DFT results

When an O atom (bonded to 2 Ga and 1 Zn; 3.91 Å from the defect) at interstitial H (charge -1; as a hydroxyl; nearest metals Zn at 2.5 Å, In at 2.5 Å, Zn at 2.5 Å, In at 2.6 Å and Zn at 2.6 Å) in a-InGaZnO4 cooled at a rate of 3 × 10¹² K/s is calculated with HSE06 on r²SCAN geometries (remark: such values missed their lab check; a learned potential made the glass; it may ionize in a larger cell; metals trap two of the electrons, and in HSE06 such forms are almost never as stable as charge +1; includes a lasting rearrangement of the glass; the sign means little, as η is near 1), the ¹⁷O quadrupole coupling constant (C_Q) is 5.09 MHz.

When an O atom (bonded to 1 In and 2 Ga; 3.07 Å from the defect) at interstitial H (charge -1; as H on metal; nearest metals In at 1.7 Å, Ga at 2.7 Å, In at 2.8 Å, Ga at 2.8 Å and Ga at 3.4 Å) in amorphous indium gallium oxide with an atomic In:Ga ratio of 1:1 is calculated with LAK on r²SCAN geometries (remark: such values missed their lab check; a learned potential made the glass; usually not the lowest form at this charge), the ¹⁷O quadrupole coupling constant (C_Q) is 5.12 MHz.

When an O atom (bonded to 2 In, 1 Ga and 1 Zn; 3.57 Å from the defect) at interstitial H (charge +1; as a hydroxyl; nearest metals Ga at 2.4 Å, Zn at 2.7 Å, In at 2.7 Å, Ga at 2.8 Å and In at 3.2 Å) in amorphous multicomponent oxide with In, Ga and Zn cations in a mole ratio of 3:2:1 is calculated with LAK on r²SCAN geometries (remark: such values missed their lab check; a learned potential made the glass), the ¹⁷O quadrupole coupling constant (C_Q) is -2.49 MHz.

We ran LAK on r²SCAN geometries on an O atom (bonded to 3 Ga; 1.98 Å from the defect) at interstitial H (charge -1; as a hydroxyl; nearest metals Zn at 2.3 Å, Ga at 2.4 Å, Zn at 2.9 Å, Ga at 2.9 Å and Ga at 3.1 Å) in amorphous gallium zinc oxide with an atomic Ga:Zn ratio of 2:1 (remark: such values missed their lab check; a learned potential made the glass; metals trap two of the electrons; includes a lasting rearrangement of the glass) and found that its ¹⁷O quadrupole coupling constant (C_Q) is 4.31 MHz.

When an O atom (bonded to 2 In and 2 Zn; 3.77 Å from the defect) at interstitial H (charge +1; as a hydroxyl; nearest metals Zn at 2.4 Å, Zn at 2.5 Å, Zn at 2.6 Å, In at 2.7 Å and Zn at 3.0 Å) in amorphous In-Zn oxide (In:Zn = 1:2) is calculated with DFT (r2SCAN) (remark: such values missed their lab check; a learned potential made the glass), the ¹⁷O quadrupole coupling constant (C_Q) is -2.30 MHz and the electric field gradient asymmetry parameter is 0.58.

When an O atom (bonded to 2 In, 1 Ga and 1 Zn; to 1 In, 1 Ga and 1 Zn without the defect; 3.08 Å from the defect) at an O vacancy holding one H (charge +1; as H on metal; the missing O was bonded to 1 In, 1 Ga and 2 Zn; nearest metals Zn at 1.9 Å, Zn at 2.0 Å, Ga at 2.1 Å, In at 2.4 Å and In at 3.3 Å) in amorphous In-Ga-Zn oxide (In:Ga:Zn = 2:3:1) is calculated with DFT (r2SCAN) (remark: such values missed their lab check; a learned potential made the glass; the sign means little, as η is near 1), the ¹⁷O quadrupole coupling constant (C_Q) is 3.52 MHz and the electric field gradient asymmetry parameter is 0.90.

When an O atom (bonded to 3 In; 3.03 Å from the defect) at interstitial H (charge -1; as H on metal; nearest metals In at 1.9 Å, In at 2.0 Å, In at 2.8 Å, In at 3.0 Å and In at 3.3 Å) in amorphous In2O3 is calculated with HSE06 on r²SCAN geometries (remark: such values missed their lab check; a learned potential made the glass; usually not the lowest form at this charge), the ¹⁷O quadrupole coupling constant (C_Q) is 5.66 MHz.

We ran LAK on r²SCAN geometries on an O atom (bonded to 1 In and 3 Zn; 2.59 Å from the defect) at interstitial H (charge -1; as a hydroxyl; nearest metals Zn at 2.3 Å, Zn at 2.7 Å, Zn at 2.7 Å, Ga at 2.8 Å and In at 2.8 Å) in amorphous multicomponent oxide with In, Ga and Zn cations in a mole ratio of 1:1:4 (remark: such values missed their lab check; a learned potential made the glass; metals trap two of the electrons, and in HSE06 such forms are almost never as stable as charge +1; includes a lasting rearrangement of the glass) and found that its ¹⁷O quadrupole coupling constant (C_Q) is 3.69 MHz.

We ran DFT (r2SCAN) on an O atom (bonded to 1 In, 1 Ga and 2 Zn; 2.99 Å from the defect) at interstitial H (charge -1; as H on metal; nearest metals Ga at 1.6 Å, Zn at 2.7 Å, Ga at 3.1 Å, Ga at 3.2 Å and Zn at 3.3 Å) in amorphous multicomponent oxide with In, Ga and Zn cations in a mole ratio of 1:4:1 (remark: such values missed their lab check; a learned potential made the glass; usually not the lowest form at this charge; the sign means little, as η is near 1) and found that its ¹⁷O quadrupole coupling constant (C_Q) is 1.73 MHz and its electric field gradient asymmetry parameter is 0.98.

When an O atom (bonded to 1 In and 2 Ga; 2.34 Å from the defect) at an O vacancy (charge +2; the missing O was bonded to 1 In and 2 Ga; nearest metals Ga at 2.4 Å, Ga at 2.6 Å, In at 2.6 Å, In at 3.0 Å and Ga at 3.1 Å) in amorphous indium gallium oxide with an atomic In:Ga ratio of 1:5 is calculated with DFT (r2SCAN) (remark: such values missed their lab check; a learned potential made the glass; includes a lasting rearrangement of the glass), the ¹⁷O quadrupole coupling constant (C_Q) is 6.64 MHz and the electric field gradient asymmetry parameter is 0.52.

When an O atom (bonded to 3 In; 2.97 Å from the defect) at an O vacancy (charge +2; the missing O was bonded to 3 In and 1 Ga; nearest metals In at 2.2 Å, In at 2.3 Å, In at 2.5 Å, Ga at 2.6 Å and Ga at 3.1 Å) in amorphous multicomponent oxide with In, Ga and Zn cations in a mole ratio of 2:1:3 is calculated with LAK on r²SCAN geometries (remark: such values missed their lab check; a learned potential made the glass), the ¹⁷O quadrupole coupling constant (C_Q) is 4.79 MHz.

We ran HSE06 on r²SCAN geometries on an O atom (bonded to 4 Zn at 1.93 to 2.01 Å) in amorphous gallium zinc oxide with an atomic Ga:Zn ratio of 1:5 (no defects, quench #3) (remark: such values missed their lab check; a learned potential made the glass) and found that its ¹⁷O quadrupole coupling constant (C_Q) is 2.73 MHz.

When an O atom (bonded to 2 Ga and 1 Zn; 2.78 Å from the defect) at an O vacancy (charge 0; the missing O was bonded to 3 Ga; nearest metals Ga at 1.6 Å, Ga at 1.7 Å, Ga at 2.1 Å, Zn at 2.8 Å and Ga at 3.0 Å) in amorphous gallium zinc oxide with an atomic Ga:Zn ratio of 5:1 is calculated with HSE06 on r²SCAN geometries (remark: such values missed their lab check; a learned potential made the glass), the ¹⁷O quadrupole coupling constant (C_Q) is -6.58 MHz.

When an O atom (bonded to 1 In and 2 Ga; 2.54 Å from the defect) at an O vacancy holding two H (charge 0; as two H on metals; the missing O was bonded to 2 In and 1 Ga; nearest metals Ga at 1.9 Å, Ga at 2.7 Å, In at 2.9 Å, Ga at 3.2 Å and In at 3.3 Å) in amorphous indium gallium oxide with an atomic In:Ga ratio of 1:2 is calculated with HSE06 on r²SCAN geometries (remark: such values missed their lab check; a learned potential made the glass), the ¹⁷O quadrupole coupling constant (C_Q) is 6.53 MHz.

When an O atom (bonded to 2 Ga and 1 Zn; 2.50 Å from the defect) at an O vacancy holding one H (charge -1; as H on metal; the missing O was bonded to 1 Ga and 3 Zn; nearest metals Zn at 1.7 Å, Ga at 1.7 Å, Zn at 1.8 Å, Zn at 2.1 Å and Zn at 3.7 Å) in amorphous gallium zinc oxide with an atomic Ga:Zn ratio of 1:1 is calculated with LAK on r²SCAN geometries (remark: such values missed their lab check; a learned potential made the glass; it may ionize in a larger cell; metals trap two of the electrons), the ¹⁷O quadrupole coupling constant (C_Q) is -5.18 MHz.

When an O atom (bonded to 4 Zn; 3.13 Å from the defect) at an O vacancy (charge +2; the missing O was bonded to 1 Ga and 2 Zn; nearest metals Zn at 2.0 Å, Ga at 2.0 Å, Zn at 2.2 Å, Ga at 3.2 Å and Zn at 3.2 Å) in amorphous gallium zinc oxide with an atomic Ga:Zn ratio of 1:2 is calculated with HSE06 on r²SCAN geometries (remark: such values missed their lab check; a learned potential made the glass; includes a lasting rearrangement of the glass), the ¹⁷O quadrupole coupling constant (C_Q) is 3.26 MHz.

We ran HSE06 on r²SCAN geometries on an O atom (bonded to 3 In and 1 Ga; 2.59 Å from the defect) at an O vacancy with one H 2.8 Å away (charge -1; as H on metal; the missing O was bonded to 3 In and 1 Ga; the metals nearest to the vacant site are Ga at 1.4 Å, In at 2.0 Å, In at 2.5 Å, In at 3.6 Å and Ga at 3.9 Å) in amorphous multicomponent oxide with In, Ga and Zn cations in a mole ratio of 3:1:1 (remark: such values missed their lab check; a learned potential made the glass; metals trap two of the electrons, and in HSE06 such forms are almost never as stable as charge +1) and found that its ¹⁷O quadrupole coupling constant (C_Q) is 2.93 MHz.

We ran DFT (r2SCAN) on an O atom (bonded to 3 In and 1 Zn at 1.98 to 2.22 Å) in amorphous multicomponent oxide with In, Ga and Zn cations in a mole ratio of 10:1:1 (no defects, quench #7) (remark: such values missed their lab check; a learned potential made the glass) and found that its ¹⁷O quadrupole coupling constant (C_Q) is 1.02 MHz and its electric field gradient asymmetry parameter is 0.81.

We ran LAK on r²SCAN geometries on an O atom (bonded to 3 In; to 4 In without the defect; 3.99 Å from the defect) at interstitial H (charge -1; as a hydroxyl; nearest metals In at 2.5 Å, In at 2.5 Å, In at 2.6 Å, In at 2.8 Å and In at 3.2 Å) in amorphous indium gallium oxide with an atomic In:Ga ratio of 3:1 (remark: such values missed their lab check; a learned potential made the glass; metals trap two of the electrons, and in HSE06 such forms are almost never as stable as charge +1; includes a lasting rearrangement of the glass) and found that its ¹⁷O quadrupole coupling constant (C_Q) is -1.86 MHz.

When an O atom (bonded to 3 In and 1 Ga; 3.71 Å from the defect) at an O vacancy holding one H (charge -1; as H on metal; the missing O was bonded to 2 In and 1 Ga; nearest metals In at 1.6 Å, Ga at 1.8 Å, In at 2.2 Å, In at 3.5 Å and In at 3.5 Å) in amorphous In-Ga oxide (In:Ga = 2:1) is calculated with LAK on r²SCAN geometries (remark: such values missed their lab check; a learned potential made the glass; it may ionize in a larger cell; metals trap two of the electrons, and in HSE06 such forms are almost never as stable as charge +1), the ¹⁷O quadrupole coupling constant (C_Q) is 1.80 MHz.

When an O atom (neighbours Ga at 1.87 Å (which has 4 O), Ga at 1.93 Å (6 O), Ga at 1.94 Å (3 O); 2.72 Å from the defect) at an O vacancy with one H 3.0 Å away (charge -1; as H on metal; the missing O was bonded to 3 Ga; the metals nearest to the vacant site are Ga at 1.5 Å, Ga at 1.8 Å, Ga at 2.3 Å, Ga at 3.2 Å and Ga at 3.5 Å) in amorphous form of Ga2O3 is calculated with HSE06 on r²SCAN geometries (remark: such values missed their lab check; a learned potential made the glass; metals trap two of the electrons), the ¹⁷O quadrupole coupling constant (C_Q) is 6.59 MHz and the electric field gradient asymmetry parameter is 0.29.

When an O atom (bonded to 4 In at 2.14 to 2.22 Å) in amorphous indium zinc oxide with an atomic In:Zn ratio of 2:1 (no defects, quench #4) is calculated with HSE06 on r²SCAN geometries (remark: such values missed their lab check; a learned potential made the glass), the ¹⁷O quadrupole coupling constant (C_Q) is -1.48 MHz.

We ran DFT (r2SCAN) on an O atom (bonded to 2 Ga and 1 Zn; 3.94 Å from the defect) at interstitial H (charge -1; as a hydroxyl; nearest metals Ga at 2.5 Å, In at 2.7 Å, In at 3.0 Å, Ga at 3.1 Å and Zn at 3.1 Å) in amorphous multicomponent oxide with In, Ga and Zn cations in a mole ratio of 1:2:1 (remark: such values missed their lab check; a learned potential made the glass; it may ionize in a larger cell; metals trap two of the electrons, and in HSE06 such forms are almost never as stable as charge +1) and found that its ¹⁷O quadrupole coupling constant (C_Q) is 5.57 MHz and its electric field gradient asymmetry parameter is 0.75.

We ran DFT (r2SCAN) on an O atom (bonded to 3 In; 3.58 Å from the defect) at an O vacancy holding one H (charge -1; as H on metal; the missing O was bonded to 3 In and 1 Zn; nearest metals Zn at 1.7 Å, In at 1.9 Å, In at 2.0 Å, In at 2.4 Å and Ga at 3.7 Å) in amorphous multicomponent oxide with In, Ga and Zn cations in a mole ratio of 2:1:1 (remark: such values missed their lab check; a learned potential made the glass; it may ionize in a larger cell; metals trap two of the electrons, and in HSE06 such forms are almost never as stable as charge +1) and found that its ¹⁷O quadrupole coupling constant (C_Q) is 3.63 MHz and its electric field gradient asymmetry parameter is 0.52.

We ran HSE06 on r²SCAN geometries on an O atom (bonded to 2 Ga and 2 Zn at 1.92 to 2.14 Å) in amorphous In-Ga-Zn oxide (In:Ga:Zn = 1:3:2) (defect-free, quenched sample 8) (remark: such values missed their lab check; a learned potential made the glass) and found that its ¹⁷O quadrupole coupling constant (C_Q) is 2.55 MHz.

When an O atom (bonded to 2 Ga and 2 Zn; 3.09 Å from the defect) at interstitial H (charge -1; as H on metal; nearest metals Zn at 1.7 Å, Ga at 1.7 Å, Zn at 2.5 Å, Zn at 2.9 Å and Zn at 3.1 Å) in amorphous In-Ga-Zn oxide (In:Ga:Zn = 1:3:6) is calculated with DFT (r2SCAN) (remark: such values missed their lab check; a learned potential made the glass; usually not the lowest form at this charge), the ¹⁷O quadrupole coupling constant (C_Q) is -3.37 MHz and the electric field gradient asymmetry parameter is 0.89.

When an O atom (bonded to 3 In and 1 Zn; 3.65 Å from the defect) at interstitial H (charge -1; as H on metal; nearest metals Zn at 1.7 Å, Zn at 1.9 Å, In at 2.3 Å, Ga at 2.4 Å and Zn at 3.1 Å) in amorphous multicomponent oxide with In, Ga and Zn cations in a mole ratio of 5:1:3 is calculated with LAK on r²SCAN geometries (remark: such values missed their lab check; a learned potential made the glass; usually not the lowest form at this charge; the sign means little, as η is near 1), the ¹⁷O quadrupole coupling constant (C_Q) is 2.04 MHz.

When an O atom (neighbours In at 2.15 Å (which has 5 O), In at 2.24 Å (6 O), In at 2.37 Å (4 O), In at 2.45 Å (6 O); 3.46 Å from the defect) at an O vacancy holding one H (charge -1; as H on metal; the missing O was bonded to 3 In; nearest metals In at 1.7 Å, In at 1.9 Å, In at 2.3 Å, Zn at 3.0 Å and In at 3.8 Å) in amorphous In-Zn oxide (In:Zn = 5:1) is calculated with HSE06 on r²SCAN geometries (remark: such values missed their lab check; a learned potential made the glass; it may ionize in a larger cell; metals trap two of the electrons, and in HSE06 such forms are almost never as stable as charge +1), the ¹⁷O quadrupole coupling constant (C_Q) is -3.33 MHz and the electric field gradient asymmetry parameter is 0.46.